Calculated properties

Formula & System & Functional & Remark & Result \\
\hline
an O vacancy with added NH near the interface of amorphous SiO2 on amorphous InGaZnO4 & 0.8 Å into the amorphous InGaZnO4 from interface 1 & r²SCAN & one site in one model; not checked against measurements & binding energy (positive if bound) relative to a free NH radical (charge +1 before and after) 4.69 eV; binding energy (positive if bound) relative to a free NH radical (charge 0 before and after) 6.32 eV \\
an O vacancy with added NH near the interface of amorphous Al2O3 on amorphous InGaZnO4 & 0.4 Å into the amorphous Al2O3 from interface 2 & HISS & one site in one model; not checked against measurements & binding energy (positive if bound) relative to a free NH radical (charge 0 before and after) 5.35 eV \\
O vacancy with added NH near the interface of amorphous HfO2 on amorphous In2O3 & 0.6 Å into the amorphous In2O3 from interface 1 & HSE & one site in one model; a lower structure may be missing; the passivant doesn't stay bonded at the defect; includes a wider rearrangement of the stack; not checked against measurements & binding energy (positive if bound) relative to a free NH radical (Fermi level at the VBM of amorphous In2O3) 5.71 eV; binding energy (positive if bound) relative to a free NH radical (Fermi level at mid-gap of amorphous In2O3) 3.67 eV \\